Q: What does RPBE at r²SCAN's lattice give for a defect pair of a strontium-on-hafnium substitution and a nitrogen-on-oxygen substitution in HfO₂ (hafnium(IV) oxide) (Pca2₁, orthorhombic) (charge state +2, 3-fold coordinated O site, C1 symmetry)?
A: The mean separation of the defect's nitrogen atom from 2 neighbouring oxygen atoms is 1.368 angstrom.